According to PBE0-D3(BJ), gaseous Ge(EtCp)2 has a total dipole moment of 0.13 D, an E_HOMO of -5.95 eV, a calculated HOMO-LUMO energy gap of 5.55 eV, an E_ZPE of 733.0 kJ mol⁻¹, a standard molar entropy S°_m(298 K) of 529 J/(mol K) and a harmonic vibrational frequency of the most intense IR band of 804 cm^-1.

At the scalar-relativistic r²SCAN level, an isolated pair of neutral P and Ru atoms (lowest electronic state found, positive if the Ru end is positive) shows a μ at 0.5 Å separation of -0.18 D, a μ at 0.6 Å separation of 0.35 D, a μ at 0.7 Å separation of 0.59 D, a μ at 0.8 Å separation of 1.82 D, a μ at 0.9 Å separation of 3.22 D and a μ at 1 Å separation of 2.55 D.

According to scalar-relativistic r²SCAN, an isolated system of one neutral beryllium atom and one neutral cadmium atom (lowest electronic state found, positive if the Cd end is positive) has a μ at 0.4 Å separation of -0.85 D, a μ at 0.45 Å separation of -1.01 D, a μ at 0.5 Å separation of -1.24 D, a μ at 0.6 Å separation of -2.38 D, a μ at 0.7 Å separation of -2.51 D and a μ at 0.8 Å separation of -0.29 D.

According to PBE0-D3(BJ), gaseous PtO2 has a permanent electric dipole moment of 0.00 D, an E_HOMO of -8.91 eV, a calculated HOMO–LUMO energy gap of 4.02 eV, a ZPVE of 14.2 kJ mol⁻¹ and a S° at 298 K of 262 J/(mol K).

At the ωB97M-V without VV10//ωB97X-D3(BJ) level, gaseous Zr(NMe2)4 (name: tetrakis(dimethylamido)zirconium (TDMAZ)) shows a total dipole moment of 0.01 D.

According to ωB97M-V without VV10//ωB97X-D3(BJ), gaseous Ir(NMe2)3 (name: tris(dimethylamido)iridium) has a total dipole moment of 0.00 D.

According to ωB97X-D3(BJ), gaseous Pt(CH3)2(CO) has a permanent dipole moment of 0.63 D.

At the rev-vdW-DF2 level, gaseous Ga(PMe3)H3 (from the crystal with space group P21/m, 2 formula units per primitive cell) shows a total dipole moment of 5.67 D, a lowest harmonic wavenumber of 83 cm^-1 and a ⟨Ga–P⟩ of 2.432 Å.

According to ωB97M-V without VV10//ωB97X-D3(BJ), gaseous FeH(CO) (name: carbonylhydridoiron) has a total dipole moment of 1.73 D.

According to ωB97M-V without VV10//ωB97X-D3(BJ), gaseous LaH (name: lanthanum monohydride) (remark: spin-contaminated) has a total dipole moment of 2.82 D.

At the ωB97M-V without VV10//ωB97X-D3(BJ) level, gaseous CuEt (name: ethylcopper) shows a total dipole moment of 1.94 D.

According to ωB97X-D3(BJ), gaseous Al(C2H5)2Br has a permanent dipole moment of 2.27 D.

According to ωB97M-V without VV10//ωB97X-D3(BJ), gaseous Cu(PF3) (name: (trifluorophosphine)copper) has a total dipole moment of 1.84 D.

At the PBE0-D3(BJ) level, gaseous [ZnH2]2 shows a total dipole moment of 0.00 D, an E_HOMO of -8.07 eV, a calculated HOMO-LUMO energy gap of 6.13 eV, an E_ZPE of 67.7 kJ mol⁻¹, a standard molar entropy S°_m(298 K) of 289 J/(mol K) and a harmonic vibrational frequency of the most intense IR band of 1142 cm^-1.

According to scalar-relativistic r²SCAN, an isolated system of one neutral krypton atom and one neutral indium atom (lowest electronic state found, positive if the In end is positive) has a μ at 2.2 Å separation of -3.77 D, a μ at 2.4 Å separation of -3.05 D, a μ at 2.6 Å separation of -2.38 D, a μ at 2.8 Å separation of -1.80 D, a μ at 3 Å separation of -1.33 D and a μ at 3.25 Å separation of -0.89 D.

According to PBE0-D3(BJ), gaseous Zr(NEt2)(OMe)3 has a total dipole moment of 0.17 D, an E_HOMO of -5.92 eV, a calculated HOMO-LUMO energy gap of 5.67 eV, an E_ZPE of 687.6 kJ mol⁻¹, a standard molar entropy S°_m(298 K) of 618 J/(mol K) and a harmonic vibrational frequency of the most intense IR band of 1212 cm^-1.